First-principles data

Crystal	Symmetry	System	Theory	Remark	Vacuum work function [eV]	observed
LaPtAlSi2	I4mm	(100) surface, 8.7 Å film	HISS	-	4.15	-
Fe	Fm-3m	(111) surface, 7.9 Å film	rMS-RPBEl	doubtful	4.41	Fe (bcc, Im-3m): work function 4.81 eV (single crystal, (111) face, photoemission)
MoPAs	C2/m, #12	(110) surface plane, film thickness 5.9 Å	HSE12	-	4.87	-
V5Ru6Si	Cmmm, #65	(010) surface plane, film thickness 6.3 Å	HSE06 hybrid DFT	-	4.99	-
Sc2Pd2Sn	P4/mbm	(100) surface, 7.5 Å film	MS1	-	3.53	-
VMoMnFeAl	R3m, #160	(11-20) surface plane, film thickness 8.1 Å	DFT-LDA	-	5.00	-
YMnPdSi2	-	(100) surface slab, approximately 8 Å thick, with Cu on the outermost Mn sites	DFT-LDA	-	4.16	-
Hf2CuSi4	Cmcm, #63	(001) surface plane, film thickness 5.5 Å	BEEF-vdW	-	4.55	-
NbV6Mo2	-	(001) film, about 9 Å thick (on the ordered crystal's own axes), with Ti for the outermost V	r2SCAN meta-GGA	-	3.31	-
ZrNiBi	Cmcm, #63	two-dimensional structure, 2-layer-thick film	r2SCAN+D3(BJ)	-	4.20	-
Zr2TiGa2	P4/mbm	(101) surface, 11.6 Å film	HSE06 hybrid DFT	-	3.59	-
Nb5AlSn2	I4/mcm, #140	(101) surface plane, film thickness 4.6 Å	DFT (PBEsol)	-	4.13	-
CaLa2Zn	Immm	(001) surface, 12.3 Å film	N12	-	2.28	-
V2TiMoO8	Immm, #71	(010) surface plane, film thickness 9.8 Å	r2SCAN meta-GGA	-	5.10	-
Mg2Y3Ag	P4/mmm, #123	(110) surface plane, film thickness 7.8 Å	HSE06 hybrid DFT	-	3.52	-
Sc2RuZn2	I4/mmm, #139	(110) surface plane, film thickness 9.1 Å	r2SCAN meta-GGA	-	4.07	-